DFT results

Task: estimate the r2SCAN+rVV10 result for one H2 molecule in amorphous Al2SiO5 (at one cell's lowest site, centred 2.68 Å from the nearest atom of the undisturbed glass, closest contact H to O 2.50 Å, at rest) (remark: a learned potential made the glass).
Answer: Bader charge of the molecule 0.00 e, bond length in the molecule 0.749 Å, largest displacement of an atom of the glass 0.03 Å and strain energy of the glass 0.01 eV

Q: What does RPBE//r2SCAN+rVV10 give for the removal of one surface atom as CuI2(g) on Cu(110) slab, initially bare, with I surface coverage of 8.4 atoms per square nanometre (0.72 nm² supercell) (remark: not checked against measurements; a rebuilt layer, which a real surface needn't reach; an upper bound)?
A: The removal energy (at the easiest site found, with any ligands taken from the surface) is -0.23 eV.

Q: What does LAK on r2SCAN geometries give for the P63mc phase of ZnO incorporating 1.2×10²¹ F atoms per cm³ in place of 2.78% of its O atoms (periodic neutral impurities, r2SCAN lattice of the undoped host, spin-orbit coupling neglected) (remark: not checked against measurements)?
A: The Fermi level above the conduction band edge (undoped host with as many electrons in jellium) is 1.185 eV.

Q: What does scalar-relativistic Hartree-Fock give for the S + Sb system (two neutral atoms in free space) (head-on approach along the lowest potential curve found, at the stated c.m. energy) (remark: not checked against measurements)?
A: The distance of closest approach (at 1 eV) is 1.885 Å, the distance of closest approach (at 3 eV) is 1.789 Å, the distance of closest approach (at 10 eV) is 1.612 Å, the distance of closest approach (at 30 eV) is 1.387 Å, the distance of closest approach (at 100 eV) is 1.084 Å and the distance of closest approach (at 300 eV) is 0.819 Å.

Task: estimate the CCSD(T)//ωB97X-D3(BJ) result for the electron-attachment-induced cleavage of vapor-phase CrO2F into neutral CrOF and the atomic oxygen anion (remark: not checked against measurements; some of this molecule's thresholds have a large triples correction; spin-contaminated).
Answer: thermochemical threshold energy at 0 K 3.39 eV

Task: estimate the CCSD(T)//ωB97X-D3(BJ) result for the gas-phase dissociative ionization e⁻ + SiCl2Br → SiClBr + Cl⁺ + 2 e⁻ (remark: not checked against measurements).
Answer: thermochemical threshold energy at 0 K 15.69 eV

Task: estimate the optB88-vdW//r2SCAN+rVV10 result for the reaction O-H* + MoO2(acac)2 → O-MoO2(acac)* + Hacac (MoO2(acac)2 = bis(acetylacetonato)dioxomolybdenum) on OH-terminated amorphous Ta2O5 (4.7 OH nm⁻²) (surface cell area 1.27 nm²) (remark: r2SCAN+rVV10 missed its lab check on barriers; a higher saddle may lie on the way; a lower path may exist; one patch of a glass that a learned potential made; the slab has a lower form).
Answer: activation barrier (from the adsorbed state) 0.25 eV and transition-state energy (relative to the separated reactants) -1.84 eV

Task: estimate the harmonic transition-state theory on rev-vdW-DF2 result for the reaction AlH2(acac)* → AlH(acac)* + H* on Al/Sc-terminated Al3Sc(111) (acac: acetylacetonate) (remark: this method missed its lab check on barriers).
Answer: log10 of the forward rate constant in s⁻¹ (200 °C) 10.4, log10 of the forward rate constant in s⁻¹ (300 °C) 10.9, log10 of the forward rate constant in s⁻¹ (400 °C) 11.2, log10 of the backward rate constant in s⁻¹ (300 °C, per site at unit coverages) 7.2 and log10 of the reaction probability per collision from the gas (300 °C) 0.0